First-principles data

* β-Sr2SiO4 (space group P21/c): optB86b-vdW calculated widest gap near the Fermi level 4.680 eV, calculated gap between filled and empty levels 4.680 eV
* SrTiF₅ (space group No. 15): DFT-HSE06 calculated widest gap near the Fermi level 4.129 eV, calculated gap between filled and empty levels 3.421 eV, largest spin moment on one atom 0.764 μB